rev-vdW-DF2 run on CH2OH adsorbed on Rh(111) precovered with 6.0 Cl per nm², 1.01 nm² cell finished: shortest adsorbate-to-substrate C–Rh bond distance = 2.08 Å, shortest adsorbate-to-substrate O–Rh bond distance = 2.17 Å, adsorbate C–H bond length = 1.10 Å, adsorbate C–O bond length = 1.44 Å, adsorbate O–H bond length = 1.00 Å